DFT results

Q: What does RPBE give for Na$_3$Li$_3$Sb$_2$ (space group P3m1) (keeping the Na$_3$Li$_3$As$_2$ lattice)?
A: The m$_e$* is 0.33 mₑ.

Q: What does PBE give for w-AlN (ε_[11$\bar{2}$0] = -2.4%, uniaxial)?
A: The m$_e$* is 0.31 mₑ.

Q: What does r2SCAN give for TaNbO$_5$ (space group Pmc2$_1$)?
A: The m$_e$* is 0.69 mₑ.

Q: What does PBEsol give for Sr$_2$HfPbO$_6$ (space group I4/m)?
A: The m$_e$* is 0.41 mₑ.

Task: estimate the PBEsol result for AlPO$_4$ (space group I$\bar{4}$) (-0.75% (001) biaxial strain).
Answer: m$_e$* 0.56 mₑ

Q: What does PBEsol give for InHF$_2$ (space group P4/mmm) (keeping the ScHF$_2$ lattice)?
A: The m$_e$* is 0.29 mₑ.

Q: What does r2SCAN+rVV10 give for LaLuTa$_2$O$_8$ (space group C2) (-3.6% biaxial (100) strain at constant perpendicular cell length)?
A: The m$_e$* is 1.62 mₑ.

As measured, unstrained SiC (phase not stated) has an electron mass of 0.6 m_e (mean value).
Q: What does LDA give for SiC (space group P-6m2) (+2.4% biaxial strain in the (0001) plane)?
A: The m$_e$* is 0.31 mₑ.

Q: What does vdW-DF2 give for HfZrGe2O8 (space group C2/m) (remark: doubtful)?
A: The m$_e$* is 1.07 mₑ.

Q: What does GFN1-xTB (tight binding) give for WMo$_3$S$_8$ (space group Imm2) (-1.5% (010) biaxial strain) (remark: doubtful)?
A: The m$_e$* is 1.16 mₑ.

Q: What does revPBE+D3 give for RbKBrI (space group P4/mmm) (+2.4% biaxial strain in the (001) plane)?
A: The m$_e$* is 0.40 mₑ.

Q: What does r2SCAN give for CdMnSe$_2$ (space group Cm) (ε_[001] = +1.5%, uniaxial)?
A: The m$_e$* is 0.18 mₑ.

Task: estimate the PBE result for La$_2$Y$_2$N$_3$F$_3$ (space group Pm) (ε_[001] = -0.8%, uniaxial).
Answer: m$_e$* 0.59 mₑ

Q: What does LDA give for InGaN$_2$ (space group R3m) (remark: doubtful: the gap is so narrow that the bands may be inverted)?
A: The m$_e$* is 0.05 mₑ.

Q: What does PBE give for LiBaB$_3$S$_6$ (space group Cc) (+2% (001) biaxial strain) (remark: doubtful)?
A: The m$_e$* is 1.60 mₑ.

Q: What does PBEsol give for Rb$_2$Pd$_3$Te$_4$ (space group Fddd)?
A: The m$_e$* is 0.49 mₑ.

Q: What does PBEsol give for W$_2$MoO$_9$ (space group Cmmm) (+2% (001) biaxial strain) (remark: doubtful: the gap is so narrow that the bands may be inverted)?
A: The m$_e$* is 0.23 mₑ.

Q: What does LDA give for K$_2$LiBiCl$_6$ (space group P4/mmm)?
A: The m$_e$* is 0.19 mₑ.

Task: estimate the LDA result for Zn$_6$SSe$_5$ (space group Cm).
Answer: m$_e$* 0.10 mₑ

Task: estimate the r2SCAN+D3(BJ) result for RuO4 (space group C2/c) (at 2 GPa).
Answer: m$_e$* 2.52 mₑ

Q: What does PBE+D3 give for Au$_2$PbS$_3$ (space group Cc) (uniaxial strain ∥ [010]: +1%, transverse dimensions constant)?
A: The m$_e$* is 0.34 mₑ.

Task: estimate the PBEsol result for MgZn3O4 (space group Cm) (+3% biaxial strain in the (001) plane).
Answer: m$_e$* 0.19 mₑ

Q: What does PBE+D3(BJ) give for AlB$_5$N$_6$ (space group P$\bar{6}$m2)?
A: The m$_e$* is 0.70 mₑ.

Task: estimate the PBE result for Ba$_2$TiSnO$_6$ (space group P4/mmm).
Answer: m$_e$* 0.39 mₑ

Task: estimate the PBE result for Sc$_3$InN$_4$ (space group P$\bar{4}$3m) (+1% (111) biaxial strain).
Answer: m$_e$* 0.32 mₑ

Q: What does PBE give for Mg3ZnO4 (space group Pm-3m) (-4.5% uniaxial strain along [111], other dimensions held)?
A: The m$_e$* is 0.28 mₑ.

Q: What does r2SCAN+D3(BJ) give for α-Bi$_2$SeO$_5$ (space group Aem2) (-4.5% (100) biaxial strain)?
A: The m$_e$* is 0.67 mₑ.

Q: What does PBE+D3(BJ) give for Sn$_4$Se$_3$S$_5$ (space group Cm)?
A: The m$_e$* is 0.48 mₑ.

Q: What does SCAN give for In$_2$GeSiO$_7$ (space group Cm)?
A: The m$_e$* is 0.30 mₑ.

Q: What does PBE give for Pb$_2$HfZrO$_6$ (space group P4mm) (+1% (100) biaxial strain)?
A: The m$_e$* is 0.32 mₑ.

Task: estimate the PBEsol result for a two-dimensional crystal of ZnSnBr$_6$ (in-plane strain: +4%, biaxial).
Answer: m$_e$* 1.01 mₑ

Task: estimate the PBEsol result for Ba$_2$LaNbO$_6$ (space group C2/m).
Answer: m$_e$* 0.77 mₑ